amorphous SiO₂ bearing 4.1 OH groups per square nanometer, O atom (in a molecule with no bond to the surface; bonded to C; one of 6 alike) of intact adsorbed dicobalt hexacarbonyl tert-butylacetylene, θ = 0.69 nm⁻² | r2SCAN on r2SCAN+rVV10 geometries (remark: one small patch, and a learned potential made the glass; the surface is metastable, as it has a lower form) | Q_Bader of O (ground state): -1.14 e | O Bader charge (core-hole state, incl. hole charge): -0.68 e | adsorbate's uptake of Bader electrons in response to core ionisation (overstates the charge transfer): 0.05 | peak-to-peak variation of the initial-state oxygen 1s shift among like atoms: 0.26 eV
InGaZnO₄ (amorphous, low density, 5.24 g/cm³), 10 O atoms (those within 4 Å of the defect) at an O vacancy (charge +2; the missing O was bonded to 2 Ga and 2 Zn; nearest metals Zn at 1.8 Å, Zn at 2.5 Å, Ga at 2.5 Å, Ga at 2.6 Å and Zn at 3.5 Å) | r2SCAN meta-GGA (remark: not checked against measurements; a learned potential made the glass; includes a lasting rearrangement of the glass; without the cell's charged background, about 0.2 eV higher per unit of positive charge) | mean O 1s binding energy shift in the initial-state approximation, relative to the same atoms without the defect: 0.06 eV
non-crystalline In–Ga–Zn oxide with [In]:[Ga]:[Zn] = 2:2:1, In atom (neighbours O at 2.02, 2.09, 2.21, 2.30, 2.32 and 2.34 Å; nearest metal Ga at 3.04 Å; 2.71 Å from the defect) at interstitial H (charge +1; as a hydroxyl; nearest metals In at 2.3 Å, In at 2.6 Å, In at 2.7 Å, In at 2.7 Å and Ga at 3.0 Å) | LAK ΔSCF on r2SCAN geometries (remark: not checked against measurements; a learned potential made the glass; includes a lasting rearrangement of the glass; without the cell's charged background, about 0.2 eV higher per unit of positive charge) | In 3d core-level shift (CLS) from the mean In binding energy in the pristine film: 0.08 eV
dissociation step *CCN → *CN + *C on the (0001) facet of Ru | rev-vdW-DF2 (remark: this method missed its lab check) | intrinsic activation energy of the surface step, from the adsorbed reactant: 0.81 eV
aqueous [Pd(NH2OH)(H2O)3]²⁺, square planar, singlet, ligand bound by 1 amine N, protonated at O on N; ligand, in any protonation state: hydroxylamine | B3LYP-D4/C-PCM with no outer waters | highest harmonic vibrational frequency: 3782 cm⁻¹
the reactant complex of the gas-phase reaction MoO2Br2 + C6H5OH → MoO(OC6H5)(OH)Br2, singlet; second reactant: a molecular model of a phenolic hydroxyl; surface modeled: an oxidised carbon mask, or a resist | ωB97M-V//ωB97X-D3(BJ) (remark: not checked against measurements) | H − H(separated reactants) at 298 K: -30.6 kJ/mol
monoclinic HfO2 (space group P21/c), Si on Hf's site next to interstitial N, charge 0, spin 1/2, about C1 symmetry, nucleus: Hf with 7 O at 2.03 to 2.36 Å and 1 N at 2.77 Å, 2.77 Å from the atom with the most spin | PBEsol on HSE06 geometries (remark: this charge is never the stable one) | integrated spin magnetization in the atom's Voronoi volume: 0.018 electrons
reaction PhEt* + O* → cyclo[C(CHCH3)CHCHCHCHCH]* + OH* on Mo(321), PhEt: ethylbenzene | harmonic transition-state theory on RPBE//rev-vdW-DF2 | common logarithm of the rate constant of the forward reaction in s⁻¹ per site, at 200 °C and unit coverages: 0.1 | common logarithm of the rate constant of the forward reaction in s⁻¹ per site, at 300 °C and unit coverages: 2.3 | common logarithm of the rate constant of the forward reaction in s⁻¹ per site, at 400 °C and unit coverages: 3.8 | log10 k_b (s⁻¹ per site, unit coverages) at 300 °C: 0.8
gaseous chlorodimethylgallium (GaMe2Cl), Cl atom (bonded to Ga), molecule in vacuo | HSE06 ΔSCF on r2SCAN+rVV10 geometries (remark: its lab check passed, but lacked some of these elements) | vacuum-referenced Cl 2p3/2 core-level binding energy calibrated against one experimental peak: 204.82 eV | ΔBE(Cl 2p3/2) vs. Cl bonded to H in HCl(g): -2.57 eV
I-precovered Ir(111) (6.8 I per nm²) with adsorbed H₂, 1.03 nm² of surface per periodic cell | r2SCAN+rVV10//rev-vdW-DF2 (remark: a rough estimate, and no saddle) | energy for the molecule to squeeze through the adlayer, with the gas-phase molecule as zero: 0.75 eV
missing oxygen atom near the interface of o-Hf₀.₅Zr₀.₅O₂(100) on a-SiO₂, in orthorhombic Hf₀.₅Zr₀.₅O₂, 3.0 Å from interface 2, at a mixed 2Hf/1Zr coordinated site | TASK (remark: one site in one model; shallow levels aren't counted) | equilibrium defect charge state for E_F at the orthorhombic Hf₀.₅Zr₀.₅O₂ VBM: 2 e | lowest-energy charge state with the Fermi level at the conduction-band minimum of orthorhombic Hf₀.₅Zr₀.₅O₂: 0.00 e
gas-phase dissociative electron attachment e⁻ + InEt2 → InEt⁻ + C2H5 | CCSD(T)//ωB97X-D3(BJ) (remark: not checked against measurements) | thermodynamic energy threshold E_thr at 0 K: 0.68 eV
aqueous cleavage of the Si-H bond of SiH(SiH3)2-H (a cluster model of silicon) by water (helped by F⁻), 3 additional explicit H₂O, etchant at 1 mol L⁻¹, associative reaction path | PBE0-D3(BJ)/SMD//B3LYP-D4 (remark: this method missed its lab check; the change with temperature is unreliable) | log10 of the reaction rate per bond in 1/s from the Eyring equation at 80 °C with 1 M etchant: -4.0
OH⁻-mediated Ge–O bond scission in the GeO₂ model cluster GeCl₃-OGeH₃ in water, 3 additional explicit H₂O, etchant at 1 mol L⁻¹, associative reaction path | ωB97M-V/C-PCM//B3LYP-D4 (remark: this method missed its lab check) | effective activation Gibbs energy at 25 °C (maximum rise above the lowest preceding minimum, reactants included): 45.1 kJ/mol | log10 of the reaction rate per bond in 1/s from the Eyring equation at 25 °C with 1 M etchant: 4.9
transition state for conversion of BCl₃ and CH₃CH(CH₃)OH into BCl₂OCH(CH₃)₂ and HCl by homogeneous vapor-phase protonolysis, on the S = 0 spin surface | ωB97X-D3(BJ) | absolute value of the imaginary frequency: 1050 cm⁻¹ | overall charge on the first reactant's atoms by Hirshfeld (stockholder) partitioning: -0.22 e
bare Rh(111), intact adsorbed SiCl2, coverage 1.01 per nm² | r2SCAN on r2SCAN+rVV10 geometries (remark: at best metastable, as a reacted form is lower) | work function with the adsorbate present: 5.26 eV
B-tantalum pentoxide, Nb_Ta center | HSE06 hybrid DFT (remark: less sure for a partly filled d or f shell; the host's gap is unsure) | charge-state transition level (0/-) referenced to the VBM: 4.34 eV | charge-state transition level (0/-) under the CBM: 0.42 eV
non-crystalline In–Ga–Zn oxide with [In]:[Ga]:[Zn] = 4:2:3, In atom (bonded to 5 O; to 6 O without the defect; 2.20 Å from the defect) at an O vacancy (charge +2; the missing O was bonded to 1 In, 2 Ga and 1 Zn; nearest metals In at 2.2 Å, Ga at 2.2 Å, Ga at 2.4 Å, Zn at 3.1 Å and Ga at 3.2 Å) | r2SCAN meta-GGA (remark: such values missed their lab check, which had only other elements; a learned potential made the glass; the structure isn't a minimum in HSE06) | nuclear quadrupole interaction constant C_Q(¹¹⁵In): 234 MHz | quadrupolar asymmetry parameter η_Q: 0.19
first transition state of the Si-N bond-breaking wet-etch reaction of Si(OH)₃-NH₂ (SiN_x cluster model) with aqueous OH⁻, no further explicit waters, etchant at 1 mol/L, associative path; at this point: Si-O forms | ωB97M-V/SMD//B3LYP-D4 | Si-N Wiberg bond order (bond to the leaving group): 0.45 | intrinsic atomic orbital (IAO) charge on the Si center: 1.82 e | q_IAO(leaving N): -0.78 e | Wiberg bond order (WBO) of the forming silicon–oxygen bond: 0.16
W(110) with 5.3 Cl/nm² on the terrace, etch step *WCl4 + *Cl → WCl5(g) (the W is an adatom, and takes Cl from the terrace), simulation cell with a 1.13 nm² cross-section parallel to the surface | rev-vdW-DF2//r2SCAN+rVV10 (remark: not checked against measurements; a higher saddle may lie on the way) | activation barrier: 0.59 eV | E_a,rev (from the adsorbed products): 0.20 eV
silicon-I, Fe_Si center, charge +1, spin 3/2, about Cs symmetry, nucleus: Si with 4 Si at 2.36 to 2.38 Å, 3.8 Å from the atom with the most spin, mean of 2 alike | DD-PBE0 on HSE06 geometries (remark: not fully relaxed; may be spin-contaminated; not a gapped ground state in this method; sensitive to the k-mesh) | integrated spin magnetization in the atom's Voronoi volume: -0.001 electrons
TiN (titanium nitride) (space group Fm-3m), self-supporting film (orientation (100), thickness 1.06 nm), 5-layer slab | r2SCAN meta-GGA (remark: not checked against measurements) | energy per atom relative to the bulk crystal at 0 K: 0.166 eV/atom | (E − E_bulk)/A at 0 K (A the nominal surface area): 1.48 J/m²
homogeneous gas reaction in which TiI₄ and Al(CH₃)₃ swap ligands to yield Ti(CH₃)I₃ and Al(CH₃)₂I | PBE0-D3(BJ)//ωB97X-D3(BJ) (remark: not checked against measurements; one step's saddle wasn't found in DFT) | singlet TS enthalpy at 298 K with respect to the isolated reactants (step 1 of 2): -9.3 kJ/mol
dissociation of adsorbed Si₃H₈ into adsorbed SiH₃SiHSiH₃ and H on the Co/Si-terminated CoSi(100) surface | optB88-vdW//rev-vdW-DF2 (remark: the same calculation in rev-vdW-DF2 missed its lab check; an adsorbate has partly split; it probably has a faster way to split; no saddle was found on the path) | proposed-path barrier height above the adsorbed initial state: 0.31 eV